DFT results

Formula, Space group, Theory, Remark, Highest-frequency Γ mode without LO–TO splitting [1/cm]
Ni5PdCo2, R3m, DFT-PBEsol, without LO-TO splitting, 305
Hg2NaRbBr6, R-3, PET-OMat-S (machine-learned potential), without LO-TO splitting, 144
Mo2Ge3, C2/m, MACE-MPA-0 (machine-learned potential), without LO-TO splitting, 242
V6HfGe6, P6/mmm, PET-MAD-S 1.6 (machine-learned potential), without LO-TO splitting, 360
Ga3NPAs, Imm2, DFT-PBEsol, without LO-TO splitting, 456
Mg2Sc2MnS6, C2/m, PET-OMat-S (machine-learned potential), without LO-TO splitting, 322
Zn2Ag2Ca, I4/mmm, PET-MAD-S 1.6 (machine-learned potential), without LO-TO splitting, 213
Ag2RuSc3, P4/mmm, PET-OMAD-S (machine-learned potential), without LO-TO splitting, 285
CrTi3N4, R-3m, DFT (r2SCAN), without LO-TO splitting, 643
Sn3CuNi3, Cm, MACE-MPA-0 (machine-learned potential), without LO-TO splitting, 246
PdFeP, P4/nmm, SevenNet-l3i5 (machine-learned potential), without LO-TO splitting, 412
BiSn2SbTe5, Cm, DFT-PBEsol, without LO-TO splitting, 126